Ge3N4 (I-43d), T/K = 600 / DFT-r2SCAN / frequency at 50% cumulative lattice thermal conductivity 108 cm-1 / frequency at 90% cumulative lattice thermal conductivity 265 cm-1
Zn4B6O12Se (I-43m), T/K = 600 / DFT-r2SCAN / frequency at 50% cumulative lattice thermal conductivity 62 cm-1 / frequency at 90% cumulative lattice thermal conductivity 512 cm-1
FeMgP4O12 (C2/c), T/K = 300 / r²SCAN+U / frequency at 90% cumulative lattice thermal conductivity 211 cm-1
Na2S2O8 (P-1), at 300 K / DFT-r2SCAN / frequency at 50% cumulative lattice thermal conductivity 62 cm-1 / frequency at 90% cumulative lattice thermal conductivity 250 cm-1
scheelite-type ReKO4, T/K = 300 / DFT-r2SCAN / frequency at 90% cumulative lattice thermal conductivity 344 cm-1
Sc2C3N6 (R-3c), T/K = 300 / DFT-r2SCAN / frequency at 50% cumulative lattice thermal conductivity 73 cm-1 / frequency at 90% cumulative lattice thermal conductivity 218 cm-1
Mo4Y2O15 (P21/c), T/K = 300 / DFT-r2SCAN / frequency at 90% cumulative lattice thermal conductivity 162 cm-1
Dy2CoS2O14Te2 (P-1), T/K = 300 / r²SCAN+U / frequency at 90% cumulative lattice thermal conductivity 166 cm-1
Tl3BO3 (P63/m), T/K = 300 / DFT-r2SCAN / frequency at 90% cumulative lattice thermal conductivity 132 cm-1
strontianite (SrCO3), T/K = 600 / DFT-r2SCAN / frequency at 90% cumulative lattice thermal conductivity 273 cm-1
Ta6Ba3Si4O26 (P-62m), T/K = 600 / DFT-r2SCAN / frequency at 50% cumulative lattice thermal conductivity 63 cm-1 / frequency at 90% cumulative lattice thermal conductivity 542 cm-1
CoCaP4O12 (C2/c), T/K = 300 / r²SCAN+U / frequency at 90% cumulative lattice thermal conductivity 204 cm-1
Rh2Ca3Ge3O12 (Ia-3d), T/K = 300 / DFT-r2SCAN / frequency at 50% cumulative lattice thermal conductivity 59 cm-1 / frequency at 90% cumulative lattice thermal conductivity 148 cm-1
Ga5Yb3O12 (Ia-3d), T/K = 300 / DFT-r2SCAN / frequency at 50% cumulative lattice thermal conductivity 45 cm-1 / frequency at 90% cumulative lattice thermal conductivity 88 cm-1
CaH4C4O6 (C2221), at 300 K / DFT-r2SCAN / frequency at 90% cumulative lattice thermal conductivity 187 cm-1
GeO2 (I-4m2), at 600 K / DFT-r2SCAN / frequency at 90% cumulative lattice thermal conductivity 163 cm-1
Fe4Cu3TbO12 (Im-3), T/K = 600 / r²SCAN+U / frequency at 50% cumulative lattice thermal conductivity 64 cm-1 / frequency at 90% cumulative lattice thermal conductivity 395 cm-1
AgFe(SeO4)2 (C2/m), at 300 K / r²SCAN+U / frequency at 50% cumulative lattice thermal conductivity 80 cm-1
In2(CN2)3 (R-3c), at 600 K / DFT-r2SCAN / frequency at 50% cumulative lattice thermal conductivity 53 cm-1 / frequency at 90% cumulative lattice thermal conductivity 236 cm-1
C4H4CdN10 (Pbcn), T/K = 300 / r²SCAN+rVV10 / frequency at 90% cumulative lattice thermal conductivity 137 cm-1
BiAlB2O6 (C2), T/K = 300 / DFT-r2SCAN / frequency at 90% cumulative lattice thermal conductivity 237 cm-1
Sr2BN2Br (R-3m), at 300 K / DFT-r2SCAN / frequency at 50% cumulative lattice thermal conductivity 70 cm-1 / frequency at 90% cumulative lattice thermal conductivity 126 cm-1
ScP3O9 (Cc), at 300 K / DFT-r2SCAN / frequency at 90% cumulative lattice thermal conductivity 281 cm-1
PbRaSi2O6 (Cmcm), T/K = 300 / DFT-r2SCAN / frequency at 50% cumulative lattice thermal conductivity 57 cm-1